Ag12CuAu [Cmmm], +1% uniaxial strain along [100] by SevenNet-l3i5 (machine-learned potential) → volume 17.7 Å³ per atom
Cd2Ge3O8 [C2/m] by HSE06 → volume 11.4 Å³ per atom
Mo4Mn5CrFe2 [C2/m] by SevenNet-l3i5 (machine-learned potential) → volume 12.4 Å³ per atom
CrRu2Rh6 [C2/m], +2.4% biaxial strain in the (001) plane by HSE06 → volume 13.6 Å³ per atom
Zr2AlC MAX phase [P6_3/mmc] by SG4 → volume 17.0 Å³ per atom
Lu4PAsSb2 [P2/m] by r2SCAN → volume 24.9 Å³ per atom
Ba5Pt2Sn [I4/mcm] by r2SCAN → volume 37.1 Å³ per atom
CoPdAu2In [P3m1] by HISS → volume 18.4 Å³ per atom